Simulation summary

At the PBEsol+DMFT level, CaNi3Si2 in P6/mmm shows a calculated bandgap energy of 0.00 eV.

According to DFT (PBEsol), Ta2V3W in R-3m (+1% biaxial strain in the (11-20) plane) has a calculated bandgap energy of 0.00 eV.